Within r²SCAN, SnPbTeS (No. 47) is found to have a formation enthalpy of -0.37 eV/atom.
RuKTeO6 (No. 149) was studied in r²SCAN (remark: not the ground state), where its formation enthalpy equals -1.28 eV/atom.